First-principles data

Task: estimate the r²SCAN+rVV10 shifted to the HSE06 gap result for RbNaInBr3 (P21/m).
Answer: onset of direct absorption at 1 per μm 3.98 eV, theoretical onset above band gap 0.28 eV, onset of direct absorption at 10 per μm 4.19 eV, direct absorption at 589 nm 0.00 per μm and efficiency of an ideal solar cell 0.5 μm thick by direct absorption 0.2 %

Task: estimate the r²SCAN shifted to the HSE06 gap result for Zn2ZrF8 (C2/m, No. 12).
Answer: onset of direct absorption at 1 per μm 7.74 eV, theoretical onset above band gap 0.67 eV, onset of direct absorption at 10 per μm 8.27 eV, direct absorption at 589 nm 0.00 per μm and efficiency of an ideal solar cell 0.5 μm thick by direct absorption 0.0 %